{"formula": "CaAuAl", "sg": "P4/nmm, tetragonal", "xc": "r2SCAN", "reflectance dip wavelength [nm]": 660, "reflectance R(λ_dip) [%]": 55}
{"formula": "TlCoSbCl₆", "sg": "P312, trigonal", "xc": "r²SCAN+U+rVV10", "effective density of states in the valence band at 300 K [cm^-3]": 4.8e+19, "valence-band separation Ev1 − Ev2 within the VBM spin channel [eV]": 0.96, "separation of the valence-band edges of the two spin channels [eV]": 0.10}
{"formula": "Na₂PaUSe₄", "sg": "P2/m, monoclinic", "xc": "r²SCAN+rVV10", "E_f [eV/atom]": -1.53}
{"formula": "PbCrSbO6", "sg": "P-31c", "xc": "r²SCAN+U", "magnetic moment per atom [μ_B/atom]": 0.00}
{"formula": "CeCo₂P₂", "sg": "I4/mmm, tetragonal", "xc": "r2SCAN", "average QTAIM charge of Ce [e]": 1.52, "average QTAIM charge of Co [e]": 0.05, "average QTAIM charge of P [e]": -0.81}
{"formula": "CaPd₄As₂", "sg": "Cmmm, orthorhombic", "xc": "r2SCAN", "shortest Pd–As distance [Å]": 2.44, "shortest Ca–Pd distance [Å]": 3.20}
{"formula": "LaPdCuSn₂", "sg": "P4/nmm, tetragonal", "xc": "r2SCAN", "E_f [eV/atom]": -0.69}
{"formula": "La₂MgPt₄Si₃", "sg": "P4̄m2, tetragonal", "xc": "r2SCAN", "average QTAIM charge of La [e]": 1.63, "average QTAIM charge of Mg [e]": 1.56, "average QTAIM charge of Pt [e]": -1.62, "average QTAIM charge of Si [e]": 0.56}